Relaxed structures from a DFT study of Mg on Ir's site at the 1/2⟨110⟩ 60° dislocation in Ir (Fm-3m)

They can include metastable forms and reference structures, such as a clean host or a free molecule. Learned potentials proposed many of the starting structures, and made any amorphous part.

The defect in the dipole's cell (Ir629Mg), relaxed in PBEsol with the first 426 atoms held:
630
Lattice="41.2196 0 -0.6772 1.2199 26.5685 0.7014 0 0 8.1259" pbc="T T T"
Ir 24.336 1.26 -0.314
Ir 26.027 3.374 -0.24
Ir 32.51 5.323 -0.163
Ir 27.737 5.492 -0.171
Ir 22.82 5.698 -0.175
Ir 37.247 5.254 -0.142
Ir 34.148 7.5 -0.118
Ir 38.822 7.468 -0.115
Ir 29.502 7.641 -0.119
Ir 24.94 7.872 -0.109
Ir 20.484 8.04 -0.073
Ir 35.735 9.694 -0.085
Ir 40.367 9.702 -0.11
Ir 31.114 9.81 -0.072
Ir 26.536 10.019 -0.053
Ir 16.011 7.983 0.024
Ir 21.998 10.23 -0.01
Ir 28.119 12.183 -0.007
Ir 23.564 12.403 0.025
Ir 17.475 10.246 0.074
Ir 19.005 12.484 0.07
Ir 25.146 14.57 0.064
Ir 15.953 14.682 0.139
Ir 20.551 14.695 0.09
Ir 26.728 16.74 0.107
Ir 22.118 16.889 0.12
Ir 12.946 10.178 0.213
Ir 14.444 12.432 0.158
Ir 11.351 14.57 0.23
Ir 23.715 19.074 0.159
Ir 25.382 21.24 0.206
Ir 11.497 7.925 0.259
Ir 9.859 12.287 0.304
Ir 27.056 23.379 0.269
Ir 23.893 25.694 0.313
Ir 8.376 9.992 0.387
Ir 5.27 12.09 0.448
Ir 6.76 14.384 0.36
Ir 2.274 7.549 0.544
Ir 6.922 7.704 0.468
Ir 3.773 9.811 0.503
Ir 3.997 3.19 0.607
Ir 0.762 5.301 0.563
Ir 5.506 5.436 0.586
Ir 7.292 1.122 0.678
Ir 8.803 3.365 0.669
Ir 10.305 5.602 0.677
Ir 12.145 1.304 0.775
Ir 17.028 1.386 0.948
Ir 13.699 3.519 0.879
Ir 21.9 1.357 1.022
Ir 18.641 3.585 1.041
Ir 26.766 1.15 1.052
Ir 28.447 3.265 1.122
Ir 23.597 3.489 1.104
Ir 15.245 5.711 1.092
Ir 34.88 5.274 1.2
Ir 39.614 5.263 1.228
Ir 30.131 5.398 1.186
Ir 25.317 5.599 1.183
Ir 20.22 5.746 1.175
Ir 36.484 7.469 1.239
Ir 41.159 7.496 1.235
Ir 31.819 7.558 1.235
Ir 27.206 7.746 1.238
Ir 18.258 8.008 1.315
Ir 22.705 7.995 1.259
Ir 33.421 9.737 1.276
Ir 38.051 9.682 1.26
Ir 28.818 9.905 1.289
Ir 24.265 10.141 1.319
Ir 30.401 12.073 1.334
Ir 19.733 10.259 1.379
Ir 25.842 12.299 1.363
Ir 21.284 12.469 1.398
Ir 27.432 14.466 1.405
Ir 22.851 14.649 1.43
Ir 6.988 25.452 1.382
Ir 13.752 7.978 1.495
Ir 15.216 10.219 1.49
Ir 16.726 12.467 1.462
Ir 13.652 14.636 1.533
Ir 18.251 14.704 1.465
Ir 24.428 16.827 1.468
Ir 15.171 16.891 1.512
Ir 19.802 16.921 1.481
Ir 12.038 19.034 1.535
Ir 26.037 19 1.513
Ir 16.707 19.131 1.51
Ir 21.382 19.122 1.511
Ir 8.789 21.141 1.481
Ir 13.537 21.285 1.504
Ir 18.272 21.353 1.531
Ir 10.291 23.387 1.456
Ir 15.081 23.522 1.514
Ir 11.82 25.629 1.454
Ir 12.154 12.372 1.579
Ir 9.054 14.484 1.645
Ir 10.546 16.768 1.584
Ir 7.398 18.868 1.626
Ir 23.007 21.306 1.554
Ir 24.653 23.467 1.613
Ir 19.867 23.557 1.579
Ir 16.652 25.742 1.564
Ir 21.483 25.749 1.647
Ir 9.222 7.81 1.74
Ir 10.664 10.097 1.656
Ir 7.565 12.187 1.735
Ir 26.309 25.604 1.682
Ir 6.079 9.893 1.807
Ir 1.602 3.119 1.934
Ir 3.131 5.362 1.928
Ir 4.603 7.618 1.871
Ir 1.461 9.747 1.895
Ir 2.972 12.011 1.86
Ir 4.875 1.031 1.997
Ir 6.399 3.274 1.99
Ir 7.892 5.521 1.958
Ir 9.719 1.218 2.072
Ir 11.224 3.461 2.081
Ir 14.583 1.353 2.225
Ir 19.468 1.397 2.347
Ir 16.165 3.555 2.34
Ir 12.782 5.647 2.277
Ir 24.336 1.26 2.395
Ir 21.138 3.581 2.435
Ir 26.027 3.374 2.469
Ir 32.51 5.323 2.546
Ir 27.737 5.492 2.538
Ir 17.706 5.741 2.507
Ir 22.82 5.698 2.534
Ir 37.247 5.254 2.567
Ir 34.148 7.5 2.59
Ir 38.822 7.468 2.594
Ir 29.502 7.641 2.589
Ir 24.94 7.872 2.6
Ir 20.484 8.04 2.636
Ir 35.735 9.694 2.624
Ir 40.367 9.702 2.598
Ir 31.114 9.81 2.636
Ir 16.011 7.983 2.732
Ir 26.536 10.019 2.656
Ir 21.998 10.23 2.698
Ir 28.119 12.183 2.702
Ir 23.564 12.403 2.733
Ir 17.475 10.246 2.783
Ir 19.005 12.484 2.778
Ir 25.146 14.57 2.772
Ir 15.953 14.682 2.848
Ir 20.551 14.695 2.799
Ir 26.728 16.74 2.816
Ir 17.486 16.921 2.847
Ir 22.118 16.889 2.828
Ir 11.166 21.22 2.848
Ir 7.888 23.301 2.78
Ir 12.688 23.464 2.837
Ir 9.407 25.544 2.772
Ir 12.946 10.178 2.922
Ir 14.444 12.432 2.867
Ir 11.351 14.57 2.938
Ir 12.857 16.839 2.896
Ir 9.711 18.96 2.923
Ir 14.371 19.093 2.871
Ir 19.045 19.142 2.863
Ir 23.715 19.074 2.867
Ir 25.382 21.24 2.915
Ir 15.905 21.333 2.87
Ir 20.639 21.343 2.898
Ir 17.475 23.554 2.904
Ir 14.233 25.7 2.857
Ir 11.497 7.925 2.968
Ir 9.859 12.287 3.013
Ir 8.244 16.68 2.993
Ir 27.056 23.379 2.977
Ir 22.258 23.529 2.953
Ir 23.893 25.694 3.022
Ir 19.07 25.762 2.969
Ir 8.376 9.992 3.096
Ir 6.76 14.384 3.069
Ir 6.922 7.704 3.177
Ir 3.773 9.811 3.212
Ir 5.27 12.09 3.156
Ir 3.997 3.19 3.316
Ir 0.762 5.301 3.272
Ir 5.506 5.436 3.295
Ir 2.274 7.549 3.253
Ir 7.292 1.122 3.386
Ir 8.803 3.365 3.377
Ir 10.305 5.602 3.386
Ir 12.145 1.304 3.484
Ir 13.699 3.519 3.587
Ir 17.028 1.386 3.657
Ir 21.9 1.357 3.731
Ir 18.641 3.585 3.749
Ir 26.766 1.15 3.761
Ir 28.447 3.265 3.831
Ir 23.597 3.489 3.813
Ir 15.245 5.711 3.801
Ir 34.88 5.274 3.908
Ir 39.614 5.263 3.937
Ir 30.131 5.398 3.894
Ir 25.317 5.599 3.892
Ir 20.22 5.746 3.883
Ir 36.484 7.469 3.947
Ir 41.159 7.496 3.944
Ir 31.819 7.558 3.943
Ir 27.206 7.746 3.947
Ir 18.258 8.008 4.023
Ir 22.705 7.995 3.968
Ir 33.421 9.737 3.985
Ir 38.051 9.682 3.968
Ir 28.818 9.905 3.998
Ir 24.265 10.141 4.028
Ir 30.401 12.073 4.043
Ir 19.733 10.259 4.088
Ir 25.842 12.299 4.071
Ir 21.284 12.469 4.106
Ir 27.432 14.466 4.114
Ir 22.851 14.649 4.139
Ir 6.988 25.452 4.091
Ir 13.752 7.978 4.203
Ir 15.216 10.219 4.199
Ir 16.726 12.467 4.17
Ir 13.652 14.636 4.241
Ir 18.251 14.704 4.174
Ir 24.428 16.827 4.177
Ir 15.171 16.891 4.221
Ir 19.802 16.921 4.19
Ir 12.038 19.034 4.244
Ir 26.037 19 4.222
Ir 16.707 19.132 4.218
Ir 21.382 19.122 4.219
Ir 8.789 21.141 4.19
Ir 13.537 21.285 4.213
Ir 18.272 21.353 4.239
Ir 10.291 23.387 4.164
Ir 15.081 23.522 4.222
Ir 11.82 25.629 4.163
Ir 12.154 12.372 4.288
Ir 10.546 16.768 4.292
Ir 7.398 18.868 4.335
Ir 23.007 21.306 4.263
Ir 24.653 23.467 4.322
Ir 19.867 23.557 4.287
Ir 16.652 25.742 4.273
Ir 9.222 7.81 4.449
Ir 10.664 10.097 4.365
Ir 7.565 12.187 4.444
Ir 9.054 14.484 4.353
Ir 26.309 25.604 4.39
Ir 21.483 25.749 4.355
Ir 6.079 9.893 4.516
Ir 1.602 3.119 4.642
Ir 3.131 5.362 4.637
Ir 4.603 7.618 4.579
Ir 1.461 9.747 4.604
Ir 2.972 12.011 4.569
Ir 4.875 1.031 4.705
Ir 6.399 3.274 4.699
Ir 7.892 5.521 4.667
Ir 9.719 1.218 4.78
Ir 11.224 3.461 4.79
Ir 14.583 1.353 4.933
Ir 16.165 3.555 5.048
Ir 12.782 5.647 4.985
Ir 24.336 1.26 5.103
Ir 19.468 1.397 5.056
Ir 21.138 3.581 5.144
Ir 26.027 3.374 5.178
Ir 27.737 5.492 5.246
Ir 17.706 5.741 5.216
Ir 22.82 5.698 5.243
Ir 32.51 5.323 5.254
Ir 37.247 5.254 5.275
Ir 34.148 7.5 5.299
Ir 38.822 7.468 5.302
Ir 29.502 7.641 5.298
Ir 24.94 7.872 5.308
Ir 20.484 8.04 5.344
Ir 35.735 9.694 5.333
Ir 40.367 9.702 5.307
Ir 31.114 9.81 5.345
Ir 16.011 7.983 5.441
Ir 26.536 10.019 5.365
Ir 21.998 10.23 5.407
Ir 28.119 12.183 5.411
Ir 23.564 12.403 5.442
Ir 17.475 10.246 5.492
Ir 19.005 12.484 5.487
Ir 25.146 14.57 5.481
Ir 20.551 14.695 5.508
Ir 26.728 16.74 5.525
Ir 22.118 16.889 5.537
Ir 7.888 23.301 5.489
Ir 12.688 23.464 5.546
Ir 9.407 25.544 5.481
Ir 12.946 10.178 5.63
Ir 14.444 12.432 5.576
Ir 11.351 14.57 5.647
Ir 15.953 14.682 5.556
Ir 12.857 16.839 5.605
Ir 17.486 16.921 5.556
Ir 9.711 18.96 5.631
Ir 14.371 19.093 5.58
Ir 19.045 19.142 5.572
Ir 23.715 19.074 5.576
Ir 11.166 21.22 5.557
Ir 25.382 21.24 5.623
Ir 15.905 21.333 5.579
Ir 20.639 21.343 5.607
Ir 17.475 23.554 5.613
Ir 14.233 25.7 5.565
Ir 11.497 7.925 5.676
Ir 9.859 12.287 5.722
Ir 8.244 16.68 5.702
Ir 27.056 23.379 5.686
Ir 22.258 23.529 5.662
Ir 23.893 25.694 5.73
Ir 19.07 25.762 5.678
Ir 8.376 9.992 5.804
Ir 6.76 14.384 5.778
Ir 6.922 7.704 5.885
Ir 3.773 9.811 5.921
Ir 5.27 12.09 5.865
Ir 3.997 3.19 6.024
Ir 0.762 5.301 5.981
Ir 5.506 5.436 6.003
Ir 2.274 7.549 5.961
Ir 7.292 1.122 6.095
Ir 8.803 3.365 6.086
Ir 10.305 5.602 6.094
Ir 12.145 1.304 6.192
Ir 13.699 3.519 6.296
Ir 17.028 1.386 6.366
Ir 21.9 1.357 6.439
Ir 26.766 1.15 6.47
Ir 28.447 3.265 6.539
Ir 23.597 3.489 6.521
Ir 18.641 3.585 6.458
Ir 15.245 5.711 6.509
Ir 34.88 5.274 6.617
Ir 39.614 5.263 6.645
Ir 30.131 5.398 6.603
Ir 25.317 5.599 6.6
Ir 20.22 5.746 6.592
Ir 36.484 7.469 6.656
Ir 41.159 7.496 6.652
Ir 31.819 7.558 6.652
Ir 27.206 7.746 6.655
Ir 18.258 8.008 6.732
Ir 22.705 7.995 6.677
Ir 33.421 9.737 6.694
Ir 38.051 9.682 6.677
Ir 28.818 9.905 6.707
Ir 24.265 10.141 6.737
Ir 19.733 10.259 6.796
Ir 30.401 12.073 6.752
Ir 25.842 12.299 6.78
Ir 21.284 12.469 6.815
Ir 27.432 14.466 6.823
Ir 22.851 14.649 6.848
Ir 6.988 25.452 6.799
Ir 13.752 7.978 6.912
Ir 15.216 10.219 6.908
Ir 16.726 12.467 6.879
Ir 18.251 14.704 6.882
Ir 24.428 16.827 6.886
Ir 15.171 16.891 6.929
Ir 19.802 16.921 6.899
Ir 26.037 19 6.931
Ir 16.707 19.132 6.927
Ir 21.382 19.122 6.928
Ir 8.789 21.141 6.899
Ir 13.537 21.285 6.922
Ir 18.272 21.353 6.948
Ir 10.291 23.387 6.873
Ir 15.081 23.522 6.931
Ir 11.82 25.629 6.871
Ir 12.154 12.372 6.997
Ir 13.652 14.636 6.95
Ir 10.546 16.768 7.001
Ir 7.398 18.868 7.043
Ir 12.038 19.034 6.952
Ir 23.007 21.306 6.971
Ir 24.653 23.467 7.03
Ir 19.867 23.557 6.996
Ir 16.652 25.742 6.982
Ir 10.664 10.097 7.074
Ir 9.054 14.484 7.062
Ir 26.309 25.604 7.099
Ir 21.483 25.749 7.064
Ir 9.222 7.81 7.158
Ir 6.079 9.893 7.224
Ir 7.565 12.187 7.153
Ir 3.131 5.362 7.346
Ir 4.603 7.618 7.288
Ir 1.461 9.747 7.313
Ir 2.972 12.011 7.277
Ir 4.875 1.031 7.414
Ir 1.602 3.119 7.351
Ir 6.399 3.274 7.407
Ir 7.892 5.521 7.376
Ir 9.719 1.218 7.489
Ir 11.224 3.461 7.498
Ir 14.583 1.353 7.642
Ir 12.782 5.647 7.694
Ir 19.468 1.397 7.765
Ir 16.165 3.555 7.757
Ir 21.138 3.581 7.852
Ir 17.706 5.741 7.925
Ir 7.888 23.301 8.198
Ir 9.407 25.544 8.19
Ir 12.857 16.839 8.313
Ir 17.486 16.921 8.265
Ir 9.711 18.96 8.34
Ir 14.371 19.093 8.289
Ir 19.045 19.142 8.28
Ir 11.166 21.22 8.266
Ir 15.905 21.333 8.287
Ir 20.639 21.343 8.316
Ir 12.688 23.464 8.254
Ir 17.475 23.554 8.321
Ir 14.233 25.7 8.274
Ir 8.244 16.68 8.411
Ir 22.258 23.529 8.371
Ir 19.07 25.762 8.387
Ir 34.017 0.875 -0.26
Ir 29.187 1.045 -0.292
Ir 38.839 0.848 -0.187
Ir 35.644 3.054 -0.192
Ir 30.854 3.172 -0.223
Ir 40.427 3.067 -0.131
Ir 37.293 11.898 -0.065
Ir 38.828 14.123 -0.057
Ir 40.344 16.373 -0.072
Ir 41.81 18.621 -0.058
Ir 32.692 11.984 -0.032
Ir 34.266 14.155 0.002
Ir 29.711 14.354 0.037
Ir 35.826 16.337 0.028
Ir 31.295 16.518 0.082
Ir 37.323 18.545 0.102
Ir 32.885 18.666 0.138
Ir 28.345 18.903 0.157
Ir 35.082 20.858 0.221
Ir 30.157 21.052 0.208
Ir 40.283 20.883 0.289
Ir 36.78 23.001 0.346
Ir 31.886 23.17 0.282
Ir 28.728 25.501 0.338
Ir 3.667 16.476 0.443
Ir 38.447 25.196 0.427
Ir 33.587 25.286 0.368
Ir 2.174 14.21 0.516
Ir 41.786 23.072 0.479
Ir 2.463 0.952 0.604
Ir 0.671 11.952 0.553
Ir 36.43 0.841 1.121
Ir 31.603 0.95 1.074
Ir 33.253 3.096 1.146
Ir 38.033 3.046 1.188
Ir 34.991 11.923 1.308
Ir 39.592 11.909 1.266
Ir 36.548 14.113 1.333
Ir 41.106 14.157 1.255
Ir 38.093 16.325 1.338
Ir 3.979 20.989 1.336
Ir 2.134 25.282 1.275
Ir 31.988 14.243 1.374
Ir 33.562 16.407 1.413
Ir 39.548 18.634 1.389
Ir 5.483 23.212 1.39
Ir 29.017 16.634 1.451
Ir 35.105 18.563 1.475
Ir 30.629 18.791 1.503
Ir 37.775 20.844 1.57
Ir 32.563 20.945 1.576
Ir 27.758 21.151 1.565
Ir 29.459 23.279 1.63
Ir 5.951 16.578 1.711
Ir 34.319 23.048 1.661
Ir 39.298 23.021 1.722
Ir 31.152 25.394 1.702
Ir 4.467 14.286 1.793
Ir 2.844 18.653 1.848
Ir 36.013 25.219 1.754
Ir 0.045 0.885 1.907
Ir 1.389 16.41 1.885
Ir 40.904 25.232 1.852
Ir 34.024 0.858 2.449
Ir 29.186 1.046 2.417
Ir 1.51 20.938 2.446
Ir 38.844 0.848 2.521
Ir 35.642 3.055 2.517
Ir 30.854 3.17 2.485
Ir 40.427 3.068 2.578
Ir 37.293 11.898 2.644
Ir 40.347 16.383 2.634
Ir 41.812 18.623 2.648
Ir 32.692 11.984 2.677
Ir 38.827 14.135 2.655
Ir 34.266 14.157 2.711
Ir 29.711 14.354 2.746
Ir 35.829 16.341 2.737
Ir 3.048 23.126 2.662
Ir 4.56 25.359 2.693
Ir 31.294 16.516 2.79
Ir 37.323 18.569 2.791
Ir 32.876 18.661 2.847
Ir 6.396 21.055 2.807
Ir 28.347 18.903 2.865
Ir 35.221 20.869 2.925
Ir 30.163 21.054 2.919
Ir 40.243 20.883 2.978
Ir 31.883 23.173 2.992
Ir 28.728 25.501 3.047
Ir 5.109 18.755 3.08
Ir 36.836 22.99 3.052
Ir 38.461 25.203 3.138
Ir 33.576 25.293 3.071
Ir 2.174 14.209 3.224
Ir 3.667 16.475 3.152
Ir 41.785 23.067 3.187
Ir 2.462 0.951 3.312
Ir 0.672 11.951 3.261
Ir 36.432 0.841 3.832
Ir 31.604 0.948 3.786
Ir 38.033 3.046 3.898
Ir 33.252 3.097 3.851
Ir 34.991 11.923 4.017
Ir 39.592 11.911 3.972
Ir 36.547 14.114 4.043
Ir 41.106 14.159 3.963
Ir 38.093 16.336 4.043
Ir 3.953 20.991 4.036
Ir 2.13 25.28 3.983
Ir 31.988 14.243 4.084
Ir 33.562 16.407 4.123
Ir 39.548 18.638 4.118
Ir 5.484 23.209 4.097
Ir 29.018 16.635 4.161
Ir 35.103 18.568 4.179
Ir 30.63 18.791 4.216
Ir 37.777 20.831 4.291
Ir 32.566 20.947 4.262
Ir 27.76 21.151 4.271
Ir 29.46 23.279 4.339
Ir 5.952 16.577 4.419
Ir 34.322 23.058 4.353
Ir 36.011 25.223 4.448
Ir 31.152 25.394 4.412
Ir 4.467 14.286 4.502
Ir 39.287 23.017 4.469
Ir 0.044 0.885 4.613
Ir 1.389 16.409 4.593
Ir 2.847 18.649 4.556
Ir 40.899 25.232 4.561
Ir 29.187 1.045 5.125
Ir 38.839 0.846 5.229
Ir 34.017 0.876 5.159
Ir 35.644 3.054 5.225
Ir 30.854 3.172 5.194
Ir 1.517 20.938 5.154
Ir 40.427 3.067 5.287
Ir 40.344 16.375 5.342
Ir 37.293 11.898 5.354
Ir 32.691 11.983 5.384
Ir 38.827 14.124 5.364
Ir 34.265 14.154 5.42
Ir 35.826 16.34 5.446
Ir 41.814 18.617 5.352
Ir 3.054 23.125 5.377
Ir 4.561 25.359 5.402
Ir 29.711 14.354 5.454
Ir 31.295 16.52 5.499
Ir 37.32 18.535 5.479
Ir 6.394 21.055 5.513
Ir 32.887 18.671 5.558
Ir 28.345 18.903 5.574
Ir 35.051 20.861 5.624
Ir 30.157 21.053 5.63
Ir 40.269 20.871 5.673
Ir 31.885 23.171 5.702
Ir 5.108 18.752 5.789
Ir 36.783 23.004 5.753
Ir 38.445 25.192 5.848
Ir 33.585 25.287 5.779
Ir 28.728 25.5 5.755
Ir 2.173 14.21 5.932
Ir 3.667 16.475 5.862
Ir 41.777 23.068 5.89
Ir 2.462 0.951 6.021
Ir 0.671 11.951 5.97
Ir 36.426 0.837 6.539
Ir 31.607 0.945 6.492
Ir 38.033 3.046 6.606
Ir 33.253 3.097 6.562
Ir 34.991 11.924 6.726
Ir 39.591 11.91 6.682
Ir 41.106 14.156 6.671
Ir 2.135 25.28 6.689
Ir 36.548 14.12 6.75
Ir 31.988 14.245 6.792
Ir 33.563 16.411 6.831
Ir 38.091 16.36 6.758
Ir 39.564 18.627 6.815
Ir 3.975 20.986 6.752
Ir 5.481 23.21 6.806
Ir 29.019 16.636 6.869
Ir 35.127 18.577 6.892
Ir 30.631 18.792 6.922
Mg 37.706 20.827 6.986
Ir 32.611 20.958 6.985
Ir 27.767 21.152 6.981
Ir 29.465 23.279 7.048
Ir 5.952 16.577 7.128
Ir 34.351 23.06 7.071
Ir 31.151 25.394 7.12
Ir 4.467 14.285 7.211
Ir 39.337 23.035 7.164
Ir 36.02 25.213 7.164
Ir 0.037 0.88 7.321
Ir 1.389 16.407 7.302
Ir 2.841 18.654 7.268
Ir 40.927 25.246 7.273
Ir 1.482 20.934 7.853
Ir 3.044 23.117 8.081
Ir 4.559 25.358 8.111
Ir 6.395 21.057 8.222
Ir 5.107 18.755 8.497
